Computed values

| Crystal | Symmetry | Theory | Result |
|---|---|---|---|
| LiNiPdF$_{6}$ | #102 | DFT-r2SCAN | current spin polarization along the optimal direction 0.0 %; maximal altermagnetic spin-splitting energy 0.00 eV; mean altermagnetic band splitting 0.000 eV; altermagnetic (AM) stabilisation energy ΔE = min(E$_{non}$-AM) − min(E$_{AM}$) -2.7 meV per magnetic atom |
| Ca2CoWO6 | P21/c | r²SCAN+U | current spin polarization along the optimal direction 0.0 %; maximal altermagnetic spin-splitting energy 0.00 eV; mean altermagnetic band splitting 0.000 eV; altermagnetic (AM) stabilisation energy ΔE = min(E$_{non}$-AM) − min(E$_{AM}$) -6.9 meV per magnetic atom |
| La$_{2}$Cu$_{2}$O$_{5}$ | #84 | DFT-r2SCAN | current spin polarization along the optimal direction 0.0 %; maximal altermagnetic spin-splitting energy 0.00 eV; mean altermagnetic band splitting 0.000 eV; altermagnetic (AM) stabilisation energy ΔE = min(E$_{non}$-AM) − min(E$_{AM}$) -19.3 meV per magnetic atom |
| FeC$_{2}$N$_{4}$H$_{2}$ | #58 | DFT-r2SCAN | current spin polarization along the optimal direction 0.0 %; maximal altermagnetic spin-splitting energy 0.00 eV; mean altermagnetic band splitting 0.000 eV; altermagnetic (AM) stabilisation energy ΔE = min(E$_{non}$-AM) − min(E$_{AM}$) 0.0 meV per magnetic atom |
| TiFeAs | Pnma | DFT-r2SCAN | current spin polarization along the optimal direction 5 %; maximal altermagnetic spin-splitting energy 0.45 eV; mean altermagnetic band splitting 0.082 eV; altermagnetic (AM) stabilisation energy ΔE = min(E$_{non}$-AM) − min(E$_{AM}$) 15.6 meV per magnetic atom |
| Li3RuO4 | P4122 | DFT-r2SCAN | current spin polarization along the optimal direction 0.0 %; maximal altermagnetic spin-splitting energy 0.00 eV; mean altermagnetic band splitting 0.000 eV; altermagnetic (AM) stabilisation energy ΔE = min(E$_{non}$-AM) − min(E$_{AM}$) -4.8 meV per magnetic atom |
| NaMoF$_{6}$ | #225 | DFT-r2SCAN | current spin polarization along the optimal direction 0.0 %; maximal altermagnetic spin-splitting energy 0.00 eV; mean altermagnetic band splitting 0.000 eV |
| hexagonal Mn5Si3 | P63/mcm | DFT-r2SCAN | current spin polarization along the optimal direction 0.0 %; maximal altermagnetic spin-splitting energy 0.00 eV; mean altermagnetic band splitting 0.000 eV; altermagnetic (AM) stabilisation energy ΔE = min(E$_{non}$-AM) − min(E$_{AM}$) -216.9 meV per magnetic atom |
| NiF$_{3}$ | #15 | r²SCAN+U | current spin polarization along the optimal direction 0.0 %; maximal altermagnetic spin-splitting energy 0.00 eV; mean altermagnetic band splitting 0.000 eV; altermagnetic (AM) stabilisation energy ΔE = min(E$_{non}$-AM) − min(E$_{AM}$) -433.6 meV per magnetic atom |
| MnFeIn$_{2}$O$_{6}$ | #7 | r²SCAN+U | current spin polarization along the optimal direction 0.0 %; maximal altermagnetic spin-splitting energy 0.00 eV; mean altermagnetic band splitting 0.000 eV; altermagnetic (AM) stabilisation energy ΔE = min(E$_{non}$-AM) − min(E$_{AM}$) -13.8 meV per magnetic atom |
| CdI2-type VI$_{2}$ | #164 | r²SCAN+U+rVV10 | current spin polarization along the optimal direction 0.0 %; maximal altermagnetic spin-splitting energy 0.00 eV; mean altermagnetic band splitting 0.000 eV |
| CrPS3 | P31m | DFT-r2SCAN | current spin polarization along the optimal direction 0.0 %; maximal altermagnetic spin-splitting energy 0.00 eV; mean altermagnetic band splitting 0.000 eV; altermagnetic (AM) stabilisation energy ΔE = min(E$_{non}$-AM) − min(E$_{AM}$) -50.1 meV per magnetic atom |
| CaGeOsO$_{5}$ | #15 | DFT-r2SCAN | current spin polarization along the optimal direction 0.0 %; maximal altermagnetic spin-splitting energy 0.00 eV; mean altermagnetic band splitting 0.000 eV; altermagnetic (AM) stabilisation energy ΔE = min(E$_{non}$-AM) − min(E$_{AM}$) -0.7 meV per magnetic atom |
| hauerite (MnS2) | Pa-3 | r²SCAN+rVV10 | current spin polarization along the optimal direction 0.0 %; maximal altermagnetic spin-splitting energy 0.00 eV; mean altermagnetic band splitting 0.000 eV; altermagnetic (AM) stabilisation energy ΔE = min(E$_{non}$-AM) − min(E$_{AM}$) -4.9 meV per magnetic atom |
| clinopyroxene MgFeSi2O6 | C2/c | r²SCAN+U | current spin polarization along the optimal direction 0.0 %; maximal altermagnetic spin-splitting energy 0.00 eV; mean altermagnetic band splitting 0.000 eV |
| Cu(OH)F | P21/c | DFT-r2SCAN | current spin polarization along the optimal direction 0.0 %; maximal altermagnetic spin-splitting energy 0.00 eV; mean altermagnetic band splitting 0.000 eV; altermagnetic (AM) stabilisation energy ΔE = min(E$_{non}$-AM) − min(E$_{AM}$) -0.5 meV per magnetic atom |
| MgMnGe$_{2}$O$_{6}$ | #15 | r²SCAN+U | current spin polarization along the optimal direction 0.0 %; maximal altermagnetic spin-splitting energy 0.00 eV; mean altermagnetic band splitting 0.000 eV |
| LiVI$_{3}$ | #161 | r²SCAN+U+rVV10 | current spin polarization along the optimal direction 0.0 %; maximal altermagnetic spin-splitting energy 0.00 eV; mean altermagnetic band splitting 0.000 eV; altermagnetic (AM) stabilisation energy ΔE = min(E$_{non}$-AM) − min(E$_{AM}$) -8.6 meV per magnetic atom |
| NiTaO$_{4}$ | #14 | r²SCAN+U | current spin polarization along the optimal direction 0.0 %; maximal altermagnetic spin-splitting energy 0.00 eV; mean altermagnetic band splitting 0.000 eV; altermagnetic (AM) stabilisation energy ΔE = min(E$_{non}$-AM) − min(E$_{AM}$) -70.8 meV per magnetic atom |
| ThFeGe | #109 | DFT-r2SCAN | current spin polarization along the optimal direction 47 %; maximal altermagnetic spin-splitting energy 0.61 eV; mean altermagnetic band splitting 0.096 eV; altermagnetic (AM) stabilisation energy ΔE = min(E$_{non}$-AM) − min(E$_{AM}$) 35.7 meV per magnetic atom |
| CoSbO$_{4}$ | #14 | r²SCAN+U | current spin polarization along the optimal direction 0.0 %; maximal altermagnetic spin-splitting energy 0.00 eV; mean altermagnetic band splitting 0.000 eV |
| NbMoI$_{8}$ | #9 | r²SCAN+rVV10 | current spin polarization along the optimal direction 0.0 %; maximal altermagnetic spin-splitting energy 0.00 eV; mean altermagnetic band splitting 0.000 eV; altermagnetic (AM) stabilisation energy ΔE = min(E$_{non}$-AM) − min(E$_{AM}$) -18.3 meV per magnetic atom |
| Na4IrO4 | I4/m | DFT-r2SCAN | current spin polarization along the optimal direction 0.0 %; maximal altermagnetic spin-splitting energy 0.00 eV; mean altermagnetic band splitting 0.000 eV |
| MnTaO$_{3}$F | #12 | r²SCAN+U | current spin polarization along the optimal direction 0.0 %; maximal altermagnetic spin-splitting energy 0.00 eV; mean altermagnetic band splitting 0.000 eV |
| Sr3OsO6 | P21/c | DFT-r2SCAN | current spin polarization along the optimal direction 0.0 %; maximal altermagnetic spin-splitting energy 0.00 eV; mean altermagnetic band splitting 0.000 eV; altermagnetic (AM) stabilisation energy ΔE = min(E$_{non}$-AM) − min(E$_{AM}$) -27.4 meV per magnetic atom |
| BaCu$_{3}$O$_{4}$ | #123 | DFT-r2SCAN | current spin polarization along the optimal direction 0.0 %; maximal altermagnetic spin-splitting energy 0.00 eV; mean altermagnetic band splitting 0.000 eV |
| Mn$_{2}$VOF$_{5}$ | #31 | r²SCAN+U | current spin polarization along the optimal direction 0.0 %; maximal altermagnetic spin-splitting energy 0.00 eV; mean altermagnetic band splitting 0.000 eV; altermagnetic (AM) stabilisation energy ΔE = min(E$_{non}$-AM) − min(E$_{AM}$) -0.1 meV per magnetic atom |
| CrTcI6 | P42/m | r²SCAN+rVV10 | current spin polarization along the optimal direction 0.0 %; maximal altermagnetic spin-splitting energy 0.00 eV; mean altermagnetic band splitting 0.000 eV; altermagnetic (AM) stabilisation energy ΔE = min(E$_{non}$-AM) − min(E$_{AM}$) -5.2 meV per magnetic atom |
| VMoCl$_{6}$ | #22 | r²SCAN+U+rVV10 | current spin polarization along the optimal direction 0.0 %; maximal altermagnetic spin-splitting energy 0.00 eV; mean altermagnetic band splitting 0.000 eV; altermagnetic (AM) stabilisation energy ΔE = min(E$_{non}$-AM) − min(E$_{AM}$) -0.9 meV per magnetic atom |
| CrThS$_{3}$ | #62 | DFT-r2SCAN | current spin polarization along the optimal direction 0.0 %; maximal altermagnetic spin-splitting energy 0.00 eV; mean altermagnetic band splitting 0.000 eV; altermagnetic (AM) stabilisation energy ΔE = min(E$_{non}$-AM) − min(E$_{AM}$) -3.0 meV per magnetic atom |
| double perovskite Ba$_{2}$LuRuO$_{6}$ | - | DFT-r2SCAN | current spin polarization along the optimal direction 0.0 % |
| brownmillerite-type Sr$_{2}$Fe$_{2}$O$_{5}$ | #46 | r²SCAN+U | current spin polarization along the optimal direction 0.0 %; maximal altermagnetic spin-splitting energy 0.00 eV; mean altermagnetic band splitting 0.000 eV; altermagnetic (AM) stabilisation energy ΔE = min(E$_{non}$-AM) − min(E$_{AM}$) -31.6 meV per magnetic atom |